| compound | space group | case | method | orientationally averaged κph at T = 300 K from the BTE with MLIP force constants [W m-1 K-1] | κph at 300 K along the most thermally conductive direction, from the BTE using a machine learning potential (MLP) [W m-1 K-1] | MLIP-BTE phonon thermal conductivity at 300 K, minimised over all directions [W m-1 K-1] | ratio of maximum to minimum directional lattice thermal conductivity at 300 K from the Boltzmann transport equation with a machine learning interatomic potential | average isotopically pure lattice thermal conductivity at 300 K (BTE, machine-learning potential) [W m-1 K-1] | avg. phonon linewidth/frequency (300 K, BTE, ML potential) [%] |
|---|---|---|---|---|---|---|---|---|---|
| Mg₂ZnN₂ | I4/mmm, tetragonal | temperature: 300 | Boltzmann equation in PET-MAD, on a structure that the potential relaxed and DFT didn't | 40.62 | 46.06 | 37.90 | 1.22 | 46.81 | 0.78 |